{"compound": "monoclinic In₄SnO₈", "space_group": "C2/m", "system": "-2.4% strain along [001], no Poisson relaxation", "method": "r2SCAN+rVV10", "energy relative to the unstrained cell [meV/atom]": 4.986, "uniaxial stress, positive in tension [GPa]": -4.824}
{"compound": "MnFe3Al2", "space_group": "Cmmm", "method": "PBEsol", "density of states within about 0.4 eV of the Fermi level [states/eV per atom]": 1.095, "spin polarisation near the Fermi level [%]": 34.24, "largest spin moment on one atom [μB]": 1.678}
{"compound": "tetragonal In₂Al₃As₅", "space_group": "I-4m2", "system": "in the unit cell of Ga₂Al₃As₅", "method": "DD-PBE0+SOC", "computed band gap [eV]": 1.52}
{"compound": "rhombohedral CsRb₂BiF₆", "space_group": "R3", "system": "biaxially strained by -1% in the (0001) plane", "method": "HSEsol", "computed band gap [eV]": 6.20}
{"compound": "In2GaAlN4", "space_group": "P-42m", "system": "-3% biaxial strain in the (001) plane", "method": "GFN1-xTB (tight binding)", "volume [Å³/atom]": 14.3}
{"compound": "rhombohedral copper(I) cyanide", "space_group": "R3m", "method": "GW (G₀W₀@r2SCAN)", "computed smallest direct gap [eV]": 4.596}
{"compound": "SrRuO3", "space_group": "I4/mcm", "system": "+1% uniaxial strain along [001]", "method": "PBEsol+DMFT", "largest lasting moment of a d shell in the paramagnet [μB]": 1.219, "largest instantaneous moment of a d shell [μB]": 1.853, "mass enhancement of the quasiparticles": 2.652}
{"compound": "Pd7In", "space_group": "I4/mmm", "system": "+1% uniaxial strain along [100]", "method": "GFN1-xTB (tight binding)", "energy relative to the unstrained cell [meV/atom]": 0.393, "uniaxial stress, positive in tension [GPa]": 0.450}
{"compound": "Ga3BP4", "space_group": "R3m", "method": "MACE-MPA-0 (machine-learned potential)", "volume [Å³/atom]": 18.5}
{"compound": "monoclinic CuAgAl₂Br₈", "space_group": "C2", "method": "PET-OMat-S (machine-learned potential)", "volume [Å³/atom]": 34.6}
{"compound": "tetragonal Co₅Al₄Sn", "space_group": "P4/mmm", "method": "MACE-MPA-0 (machine-learned potential)", "energy of formation [eV/atom]": -0.43}
{"compound": "rhombohedral Sb₂S₂Se", "space_group": "R-3m", "method": "rVV10", "elastic constant C33 [GPa]": 44.12, "elastic constant C44 [GPa]": 23.10, "Poisson's ratio (Hill average)": 0.255}
{"compound": "trigonal ZrSeTe", "space_group": "P-3m1", "method": "rVV10", "remark": "without LO-TO splitting", "top optical phonon [cm-1]": 230}
{"compound": "YGaO2S", "space_group": "P4mm", "method": "RPA@r2SCAN", "energy of formation [eV/atom]": -2.63}
{"compound": "cubic TiMn₂Ga", "space_group": "Fm-3m", "system": "in the unit cell of WMn₂Ga", "method": "LDA", "density of states within about 0.2 eV of the Fermi level [states/eV per atom]": 0.634, "mean Fermi velocity [10⁵ m/s]": 1.990, "spin polarisation near the Fermi level [%]": -79.01, "largest spin moment on one atom [μB]": 1.574}
{"compound": "FeSi-type cobalt monosilicide", "system": "uniaxial [110] strain of -2.4%", "method": "LDA", "energy relative to the unstrained cell [meV/atom]": 6.706, "uniaxial stress, positive in tension [GPa]": -8.719}
{"compound": "trigonal Ti₂SiMoC₄", "space_group": "P3m1", "method": "PBEsol", "elastic constant C33 [GPa]": 341.3, "elastic constant C44 [GPa]": 33.63, "Poisson's ratio (Hill average)": 0.367, "longitudinal speed of sound in a polycrystal [km/s]": 7.728, "transverse speed of sound in a polycrystal [km/s]": 3.543, "elastic Debye temperature [K]": 517.6}
{"compound": "tetragonal Cs₂K₂OI₂", "space_group": "I4/mmm", "method": "HLE16", "mean electronic relative permittivity": 2.399, "long-wavelength refractive index (mean over directions)": 1.549}
{"compound": "SrMgTi2SnO8", "space_group": "Cm", "method": "r2SCAN", "energy of formation [eV/atom]": -2.88}
{"compound": "monoclinic KNaYScTe₄", "space_group": "P2/m", "method": "PBEsol+D3(BJ)-ATM", "volume [Å³/atom]": 29.9}
{"compound": "rhombohedral Mg₃InAlS₆", "space_group": "R3m", "method": "evGW0@r2SCAN", "computed smallest direct gap [eV]": 2.043}
{"compound": "tetragonal YZr₂Ni", "space_group": "P4mm", "method": "MS-PBEl", "density of states within about 0.2 eV of the Fermi level [states/eV per atom]": 0.890, "mean Fermi velocity [10⁵ m/s]": 3.040}
{"compound": "K3AuO2", "space_group": "Ibam", "method": "SevenNet-l3i5 (machine-learned potential)", "energy of formation [eV/atom]": -1.00}
{"compound": "monoclinic GaAl₂As₂Bi", "space_group": "Cm", "method": "AFQMC", "cohesive energy [eV/atom]": 3.442}